Calculated properties

At the PBEsol+DMFT level, Sc$_2$RuPt (P4/mmm, No. 123) (under biaxial strain of +2% in the (100) plane) shows a calculated band gap of 0.0 eV.